DFT results

| formula | symmetry | system | functional | remark | result | experimental value |
|---|---|---|---|---|---|---|
| wurtzite magnesium selenide | - | (101̄0) face, slab thickness = 18.3 Å | PET-MAD-S 1.6 (machine-learned potential) | - | surface energy γ 0.50 J/m2 | - |
| TiMo₃N₄ | P6̄m2, #187 | S-on-N substitution (next to 3 Mo and 3 Ti), 6.25% S-doped | r²SCAN | - | unit-cell edge length a 2.881 Å; unit cell dimension c 11.42 Å; average distance from the dopant site to its 6 nearest neighbors 2.327 Å; volume change per atom 3.198 % | - |
| PbCdHgSn₂S₅ | I4mm, #107 | - | PBEsol | doubtful: the cell and its end members may not have kept one structure | E_mix (ref. PbCd₂Sn₂S₅ and PbHg₂Sn₂S₅, both I4/mmm) 1.127 meV atom⁻¹ | - |
| baddeleyite-type TiO2 | P21/c | (001) surface, 10.0 Å film | LDA | - | electron affinity (EA) 5.41 eV | TiO2 (rutile, P42/mnm): electron affinity 4 eV |
| 1T-chromium ditelluride | - | - | vdW-DF-C09 | - | electronic density of states near the Fermi level (within about 0.2 eV) 0.500 states/eV per atom; ⟨v_F⟩ 5.286 10⁵ m/s; spin polarisation near the Fermi level 46.98 %; largest atomic spin magnetic moment 2.680 Bohr magnetons | - |
| W₂B (ditungsten boride) | I4/mcm, #140 | neutral missing W atom, in the tungsten-rich limit, using a cell of 24 atoms | PBEsol | - | formation energy E_f 2.85 eV | - |
| BaPbSn₂O₆ | Pmm2, #25 | - | PBEsol | - | electron effective mass 0.21 m_e | - |
| Al₃P₂As | Imm2, #44 | (010) face, slab thickness = 5.9 Å | PW91 | doubtful: it includes the strain energy of another functional's geometry | surface energy γ 0.98 J/m2 | - |
| FeBiI | Pmn21 | (100) surface, 7.5 Å film | PBEsol | - | electronic density of states near the Fermi level (within about 0.2 eV) 0.722 states/eV per atom; spin polarisation near the Fermi level -37.22 %; largest atomic spin magnetic moment 2.190 Bohr magnetons | - |
| delta-TiH2 | Fm-3m | (110) surface, 7.7 Å film | r²SCAN | - | work function Φ 3.09 eV | - |
| wurtzite aluminum arsenide | P6₃mc, #186 | (101̄0) face, slab thickness = 17.4 Å | PBE | - | electron affinity (EA) 3.60 eV | AlAs (F-43m): electron affinity 3.5 eV (300 K) |
| half-Heusler ZrCoBi | - | (110) face, slab thickness = 8.8 Å | r²SCAN | - | electron affinity (EA) 3.75 eV | - |
| PtPdSi | I4̄m2, #119 | Co-on-Pt substitution, substitution level 1/8 | PBEsol | - | unit-cell edge length a 3.988 Å; unit cell dimension c 5.636 Å; average distance from the dopant site to its 4 nearest neighbors 2.362 Å; volume change per atom -1.491 % | - |
| SrCu2As2 | I4/mmm | (100) surface, 4.1 Å film | r²SCAN | - | work function Φ 3.41 eV | - |
| rhombohedral germanium telluride | - | - | HSEsol | - | calculated electronic band gap 0.83 eV | optical gap 0.8 eV (crystalline, approximate absorption edge, probably Burstein-shifted above the true gap) |
| ordered Mg₀.₅Zn₀.₅O | I4₁/amd, #141 | - | SevenNet-l3i5 (machine-learned potential) | - | atomic volume 9.9 Å³ per atom | - |
| SbGaSe2Te | R3m | sheet, 2 layers | LDA | doubtful | work function Φ 4.45 eV | - |
| fcc ruthenium | - | (110) face, slab thickness = 13.2 Å | LDA | - | surface energy γ 3.44 J/m2 | - |
| Al₆AsP₂Sb₃ | Cm, #8 | Si-on-As substitution, substitution level 1/4 | r²SCAN | - | calculated largest energy gap near the Fermi level 0.904 eV; calculated ε(lowest unoccupied) − ε(highest occupied) 0.000 eV | - |
| SrCaMg2O8 | P-1 | - | PBE | doubtful: it includes the strain energy of another functional's geometry | E_mix (ref. CaMgO₄ and SrMgO₄, both P21/c) 2.353 meV atom⁻¹ | - |
| ordered Si₀.₅Sn₀.₅ | Imm2, #44 | (100) face, film thickness: 8.4 Å, termination: H | SCAN | - | ionisation energy 4.70 eV | - |
| Hf₂Zr₂C₃N | R3̄m, #166 | neutral missing Zr atom, 32-atom cell, μ_i = μ_i(pure element) | AM05 | doubtful: it includes the strain energy of another functional's geometry | formation energy E_f 9.29 eV | - |
| ordered AlP₀.₈As₀.₂ | R3m, #160 | - | PBE | - | unit-cell edge length a 3.924 Å; unit cell dimension c 48.07 Å | - |
| monoclinic hafnium oxide | - | (001) face, slab thickness = 5.2 Å | LAK | - | electron affinity (EA) 2.78 eV | HfO2 (phase not stated): electron affinity 2.5 eV |